AlBP2 (P3m1, No. 156), -1% uniaxial strain along [11-20]
functional: PBEsol on HSE06 bands + spin-orbit coupling
remark: doubtful
average electron mobility perpendicular to the stress at 300 K: 880.4 cm² V⁻¹ s⁻¹

Al2PAs (P-4m2), -2.4% uniaxial strain along [001]
functional: PBEsol on HSE06 bands + spin-orbit coupling
remark: doubtful
average electron mobility perpendicular to the stress at 300 K: 553.1 cm² V⁻¹ s⁻¹
hole mobility along the stress direction at 300 K: 288.1 cm² V⁻¹ s⁻¹